## Zn3Al2SnO8 (space group Cm, no. 8), gallium substitutional on aluminum (site 2 of 2), substituted fraction x = 1/4
r²SCAN+SOC results
remark: doubtful: it includes the strain energy of another functional's geometry
ΔE_sub: 2.94 eV